Computed values

formula	space group	theory	result
monoclinic K2Pb2TeSe2	C2/c	HSE06	computed direct band gap 1.65 eV
trigonal Zr2NTe2	P-3m1	vdW-DF-cx	magnetic moment per atom 0.00 μ_B/atom